First-principles data

compound, space group, functional, real part of the dielectric constant at a wavelength of 633 nm, dielectric loss factor ε″ at 633 nm wavelength
rhombohedral YRh4GaSn2, R-3m, r²SCAN, -0.06, 14
tetragonal CrMnCo2, I4/mmm, r²SCAN, 7.5, 34
NbPdAuZn, P4mm, r²SCAN, -9.6, 17
hexagonal YbCN3H3, P63/m, r²SCAN, 2.5, 3.6